Calculated properties

Compound  Case  Method  Remark  In-C bond distance [Å]  min. In-Ru bond length (to surface) [Å]  Longest adsorbate–surface In–Ru bond [Å]  Height above the topmost non-hydrogen atom of the adsorbate-free surface [Å]
clean Ru(0001) surface  In atom (in C2H6In; bonded to 2 C, and to 3 Ru of the surface) of the adsorbed product of the step InMe3 → InMe2* + Me*, coverage = 0.99/nm2  r2SCAN+rVV10  the product may have lower forms  2.19  2.77  3.05  2.4